Computed values

Calculations on a Hf atom occupying a Sc lattice site in Sc2CrSbO8 (#65) (1 in 8) with N12 yield a net spin moment of the cell of 5.002 μB and a largest spin moment on one atom of 1.473 μB.
With GGA-PBEsol, we obtain for the (010) surface of Ca3Pt4Ga2 (C2/m) (6.4 Å film) a surface energy of 1.19 J/m2.